Crystal	Space group	Theory	Remark	Mixing energy relative to BaPtGaSn2 and SrPtGaSn2 in the I4mm structure [meV per atom]
BaGa2Pt2Sn4Sr	Amm2	rSCAN	doubtful: it includes the strain energy of another functional's geometry	1.454